Calculated properties

OFR2 gives a neutral Y vacancy (next to 2 B and 4 Se) in Y5BSe4 (I4/m) (calculated in a cell of 40 atoms) a DOS within ~0.4 eV of EF of 0.305 states/eV per atom.
HSE06 gives MgHfIr2 (P4/mmm) a calculated E_LUMO − E_HOMO of 0.000 eV.